DFT results

Calculations on Pm-3m CsCl(100) on Fm-3m MgO(100) with r²SCAN+rVV10 yield a work of separation of 0.267 J/m², a shortest distance across of 2.63 Å and an interface dipole of 0.126 eV.
Calculations on PtF4 (100) [Fdd2] deposited on SrTe (100) [Fm-3m] with r²SCAN+rVV10 yield a work of separation of 1.43 J/m², a shortest distance across of 2.34 Å and an interface dipole of 5.16 eV.